Simulation summary

rMS-RPBEl predicts that InGa5TeSe2S3 (Cm) (remark: doubtful: it includes the strain energy of another functional's geometry) has a formation energy referenced to the Cm phases of InGa5TeSe5 and InGa5TeS5 of 4.418 meV per atom. r2SCAN-L predicts that the barium calcium fluoride Ba2CaF6 (No. 71) has an electron band mass of 0.54 m0. MACE-MPA-0+D3(BJ) (machine-learned potential) predicts that Mg_Ti in antiferrodistortive SrTiO3 (on 1 of 8 sublattice sites) has a substitution energy E_sub of 5.29 eV. HSE predicts that a slab model of the (110) surface of cadmium tin antimonide CdSnSb2 (about 14 Å thick, with bismuth in place of the outermost antimony) has a calculated minimum direct band gap of 0.944 eV. GGA-PBEsol predicts that BeZnSi2P4 (No. 40) has an E_form of -0.28 eV/atom. HSE gives beta-TeO3 an energy at which optical absorption first reaches 10 per micrometre of 3.958 eV, a reflectivity R(λ = 589 nm) of 12.55 %, an index of refraction at 589 nm of 2.098, a k at 589 nm of 0.000, an index of refraction at 193 nm of 1.833 and a k at 193 nm of 0.751. HISS gives a slab model of the (101) surface of Ti2Pd intermetallic (about 12 Å thick, with hafnium in place of the outermost titanium) an electron work function of 3.25 eV. HSE predicts that Ag6Cd2HgSn3S6Se6 (P1) has a V/N of 26.6 Å^3/atom.